r²SCAN shifted to the HSE06 gap with spin–orbit coupling run on Na3BaCa2BiSb2 (Amm2) finished: long-wavelength refractive index = 3.04, electronic contribution to the dielectric constant = 9.25, real part of the complex refractive index at 589 nm = 3.96, birefringence Δn at long wavelengths = 0.030, refractive-index anisotropy at 589 nm = 0.608, direct absorption edge (α = 1 μm⁻¹) = 1.47 eV
r²SCAN+rVV10 run on C15H18O7 (#4) finished: computed Eg = 3.99 eV
r2SCAN meta-GGA run on YCu2Al9 (#141) finished: real dielectric function ε1(633 nm) = -27, imaginary part of the dielectric constant at a wavelength of 633 nm = 29
r²SCAN+rVV10 run on NiCrTe2 (#14) finished: computed band gap with SOC = 0.00 eV
HSE06 hybrid DFT run on Ba3CaH7 (#63) finished: computed Eg = 0.00 eV
r2SCAN meta-GGA run on ZrCu4Al8 (#139) finished: ΔEf = -0.29 eV per atom
r²SCAN+rVV10 run on K2NaTlBr4 (#10) finished: avg. Bader charge (K) = 0.84 e, avg. Bader charge (Na) = 0.89 e, avg. Bader charge (Tl) = 0.65 e, avg. Bader charge (Br) = -0.80 e
r2SCAN meta-GGA run on Hf2AgIn3 (#123) finished: number of electrons in occupied 5d states per Hf atom = 3.1, DOS-weighted average of E − EF over occupied Hf 5d states = -1.88 eV, number of electrons in occupied 4d states per Ag atom = 9.8, DOS-weighted average of E − EF over occupied Ag 4d states = -5.50 eV, number of electrons in occupied 5s states per In atom = 1.1, DOS-weighted average of E − EF over occupied In 5s states = -6.43 eV
r²SCAN+U run on FrNiFeF6 (#74) finished: electron effective mass m* = 11.00 m_0
r2SCAN meta-GGA run on MnCoPt3 (#63) finished: electric field gradient Vzz at Mn = -1.60 ×10²¹ V/m², asymmetry parameter of the electric field gradient at Mn = 0.20, abs(CQ) for Mn = 12.8 MHz, maximum manganese nuclear quadrupole resonance (NQR) frequency = 3.80 MHz, electric field gradient Vzz at Co = -3.91 ×10²¹ V/m², asymmetry parameter of the electric field gradient at Co = 0.06
r²SCAN+rVV10 run on AuAlTe2 (Ibam) finished: average Bader volume per Au atom = 28.7 Å³, average Bader volume per Al atom = 8.3 Å³, average Bader volume per Te atom = 40.0 Å³
r2SCAN meta-GGA run on orthorhombic Gd2Mo3O12 finished: electron effective mass along c = 2.4 m_0, b-axis electron effective mass = 3.8 m_0, electron effective mass along a = 3.8 m_0
r2SCAN meta-GGA run on La2Cu2Ga (Immm) finished: lightness (L*) = 83, CIELAB a* = -4, b* coordinate in CIELAB colour space = 6, CIELAB chroma = 7
r2SCAN meta-GGA run on CrFe2Ni2 (#2) finished: saturation magnetic polarisation Js = 0.73 T, spin polarization P at the Fermi energy = -37 %
r²SCAN+rVV10 run on K3La2AcS6 (#12) finished: energy offset between the first and second valence bands = 0.00 eV
r²SCAN+rVV10 shifted to the HSE06 gap run on (NF4)(BF4) (#57) finished: direct absorption edge (α = 1 μm⁻¹) = 7.20 eV, computed energy difference ΔE (absorption onset minus band gap) = 0.12 eV, direct absorption edge (α = 10 μm⁻¹) = 7.37 eV, direct contribution to the absorption coefficient at 589 nm = 0.00 per μm, maximum theoretical PV efficiency for a 0.5-micrometer-thick absorber (direct absorption only) = 0.0 %